Crystal  Case  Theory  Change in the cell's outward dipole (at the transition state, from the surface before the step) [e Å]  Hirshfeld charge of the reacting F atom (at the transition state) [e]  Hirshfeld charge of the reacting H atom (at the transition state) [e]  Change in the cell's outward dipole (with the products adsorbed, from the surface before the step) [e Å]
Ge(100)-(2×1), with one H on each dimer atom  etch step (*Ge)2Ge(OH)2 + HF(g) → (*Ge)GeF(OH)2 + *GeH (HF breaking the Ge-Ge back bond; once the site has reacted with 1 H2O), 1.28 nm² cell  r²SCAN+rVV10  0.06  -0.19  0.02  -0.06